DFT results

Formula & Space group & Method & Spin-wave bandwidth (linear response) [meV] & Weiss temperature from linear-response exchange parameters [K] & Magnon velocity from linear response [km/s] & Mean-field Néel temperature T_N from linear-response theory [K] & lab value \\
\hline
zinc-blende CoO & F-43m & r2SCAN linear response & 65 & -568 & 19.0 & 159 & CoO (Fm-3m): Curie-Weiss temperature -330 K (fcc magnetic ion lattice) \\